Computed values

1. rhombohedral bismuth, substitutional cobalt, on 1 of 32 sublattice sites: DFT (LDA) (remark: doubtful) average DOS within approximately ±0.4 eV of the Fermi level 0.393 states/eV per atom
2. ordered Ta$_{0.75}$Nb$_{0.25}$Co$_{2}$ (#156): DFT-r2SCAN (remark: doubtful: the cell isn't fully relaxed) average DOS within approximately ±0.4 eV of the Fermi level 1.222 states/eV per atom, spin polarization near the Fermi level -15.60 %, largest atomic spin magnetic moment 1.738 μ_B